Crystal  Space group  Case  Method  Result  experiment
HfTa2Fe2CuInSb2  Imm2  -  r2SCAN meta-GGA  mass density 11.01 g/cm^3; E$_{compound}$ − E$_{competing}$ phases 114 meV/atom; cohesive energy 4.90 eV atom⁻¹  -
NaLaSiO4  Pnma  -  r2SCAN meta-GGA  mass density 4.53 g/cm^3; E$_{compound}$ − E$_{competing}$ phases 2 meV/atom; cohesive energy 6.16 eV atom⁻¹  -
I$_{2}$Na$_{2}$SrTe  I4/mmm, #139  -  r2SCAN+rVV10  mass density 4.11 g/cm^3; E$_{compound}$ − E$_{competing}$ phases 28 meV/atom; cohesive energy 3.23 eV atom⁻¹  -
GaZr2SbSe2  P-4m2  -  r2SCAN meta-GGA  mass density 7.15 g/cm^3; E$_{compound}$ − E$_{competing}$ phases 3 meV/atom; cohesive energy 4.76 eV atom⁻¹; density of states at the Fermi level 0.14 per eV per atom  -
TlSe-type InSe$_{2}$Tl  -  -  r2SCAN+rVV10  mass density 7.11 g/cm^3; E$_{compound}$ − E$_{competing}$ phases -41 meV/atom; cohesive energy 3.27 eV atom⁻¹  density = 7.18 g/cm³ (tetragonal, single crystal, 293 K)
As$_{4}$Fe$_{3}$Mn$_{5}$  P$\bar{4}$2m, #111  -  r2SCAN meta-GGA  mass density 6.91 g/cm^3; E$_{compound}$ − E$_{competing}$ phases 1 meV/atom; cohesive energy 3.80 eV atom⁻¹; density of states at the Fermi level 0.07 per eV per atom  -
Al$_{2}$P$_{2}$SZn  P3m1, #156  -  r2SCAN meta-GGA  mass density 2.91 g/cm^3; E$_{compound}$ − E$_{competing}$ phases 12 meV/atom; cohesive energy 3.88 eV atom⁻¹  -
(H3O)3(NO2)(NO3)4  P63  -  r2SCAN+rVV10  mass density 1.88 g/cm^3; E$_{compound}$ − E$_{competing}$ phases 26 meV/atom; cohesive energy 3.62 eV atom⁻¹  -
Ag6BiV5F36  C2/m  no spin  r2SCAN meta-GGA  mass density 3.98 g/cm^3; cohesive energy 3.98 eV atom⁻¹  -
Cr$_{7}$FeMn$_{4}$N$_{12}$  P4mm, #99  -  r2SCAN meta-GGA  mass density 6.20 g/cm^3; E$_{compound}$ − E$_{competing}$ phases 30 meV/atom; cohesive energy 4.82 eV atom⁻¹; density of states at the Fermi level 0.16 per eV per atom  -
Ge5O(AsO4)6  R-3  -  r2SCAN+rVV10  mass density 4.03 g/cm^3; E$_{compound}$ − E$_{competing}$ phases 28 meV/atom; cohesive energy 4.56 eV atom⁻¹  -
CoGe$_{2}$Ir  P2$_{1}$/m, #11  -  r2SCAN meta-GGA  mass density 11.41 g/cm^3; E$_{compound}$ − E$_{competing}$ phases 35 meV/atom; cohesive energy 5.11 eV atom⁻¹; density of states at the Fermi level 0.30 per eV per atom  -
LaMg2Si2  P4/mmm  -  r2SCAN meta-GGA  mass density 3.73 g/cm^3; E$_{compound}$ − E$_{competing}$ phases -26 meV/atom; cohesive energy 3.86 eV atom⁻¹; density of states at the Fermi level 0.30 per eV per atom  -
LiNbO3-type O$_{3}$TiZn  -  -  r2SCAN meta-GGA  mass density 5.22 g/cm^3; E$_{compound}$ − E$_{competing}$ phases 35 meV/atom; cohesive energy 5.56 eV atom⁻¹  O3TiZn (R-3): density = 5.12 g/cm³ (298 K)
KLi$_{2}$Te$_{4}$V  I$\bar{4}$2m, #121  -  r2SCAN+rVV10  mass density 4.00 g/cm^3; E$_{compound}$ − E$_{competing}$ phases 173 meV/atom; cohesive energy 3.12 eV atom⁻¹  -
Ir$_{3}$Si  P4/mbm, #127  -  r2SCAN meta-GGA  mass density 18.35 g/cm^3; E$_{compound}$ − E$_{competing}$ phases 38 meV/atom; cohesive energy 6.87 eV atom⁻¹; density of states at the Fermi level 0.31 per eV per atom  Ir3Si (I4/mcm): density = 18.511 g/cm³ (X-ray)
Au$_{7}$Cu$_{11}$Si$_{2}$  P1, #1  -  r2SCAN meta-GGA  mass density 12.82 g/cm^3; E$_{compound}$ − E$_{competing}$ phases 39 meV/atom; cohesive energy 3.83 eV atom⁻¹; density of states at the Fermi level 0.31 per eV per atom  -
As$_{2}$B$_{3}$BaN$_{3}$Zn$_{2}$  P321, #150  -  r2SCAN meta-GGA  mass density 4.16 g/cm^3; E$_{compound}$ − E$_{competing}$ phases 114 meV/atom; cohesive energy 4.99 eV atom⁻¹  -
Mn4GaSe8  F-43m  -  r2SCAN meta-GGA  mass density 5.32 g/cm^3; E$_{compound}$ − E$_{competing}$ phases 25 meV/atom; cohesive energy 3.49 eV atom⁻¹; density of states at the Fermi level 0.24 per eV per atom  -
LaPb$_{4}$Te$_{5}$  I4/mmm, #139  -  r2SCAN meta-GGA  mass density 7.57 g/cm^3; E$_{compound}$ − E$_{competing}$ phases 74 meV/atom; cohesive energy 3.41 eV atom⁻¹; density of states at the Fermi level 0.47 per eV per atom  -
alpha-AsMn  P6$_{3}$/mmc, #194  -  r2SCAN+rVV10  mass density 6.31 g/cm^3; E$_{compound}$ − E$_{competing}$ phases -68 meV/atom; cohesive energy 3.72 eV atom⁻¹; density of states at the Fermi level 0.40 per eV per atom  density = 6.18 g/cm³
Mg$_{5}$SiY  P4/nmm, #129  -  r2SCAN meta-GGA  mass density 2.56 g/cm^3; E$_{compound}$ − E$_{competing}$ phases 54 meV/atom; cohesive energy 2.70 eV atom⁻¹; density of states at the Fermi level 0.38 per eV per atom  -
SrCaSi  Pnma  -  DFT (PBEsol)  mass density 2.95 g/cm^3; E$_{compound}$ − E$_{competing}$ phases -17 meV/atom  -
tetragonal AlAgLi2As2  #134  -  r2SCAN+rVV10  mass density 4.53 g/cm^3; cohesive energy 3.12 eV atom⁻¹; density of states at the Fermi level 0.149 per eV per atom  -